Task: estimate the DFT (PBEsol) result for N diffusion along the Σ7 (0001) twist grain boundary in hcp Ru (remark: the same calculation in r2SCAN missed its lab check).
Answer: diffusion barrier of interstitial N along [3-1-20] 1.76 eV and diffusion barrier of interstitial N along [-15-40] 1.76 eV

Task: estimate the RPBE result for N diffusion along the Σ9 (114)[1-10] symmetric tilt grain boundary in bcc Mo (remark: the same calculation in r2SCAN missed its lab check).
Answer: diffusion barrier of interstitial N along [1-10] 1.16 eV and diffusion barrier of interstitial N along [22-1] 2.60 eV